Simulation summary

* gaseous SiCl3(iPr-amd)⁺, doublet, cation of: trichloro(N,N'-diisopropylacetamidinato)silane: ωB97X-D3(BJ) shortest Si–Cl bond length (central atom to ligand) 2.032 Å, longest centre–ligand distance r_max(Si–Cl) 2.050 Å, shortest Si–N bond length (central atom to ligand) 1.900 Å, longest centre–ligand distance r_max(Si–N) 2.103 Å, smallest ∠(Cl–Si–Cl) 100 °, largest Cl–Si–Cl bond angle 121 °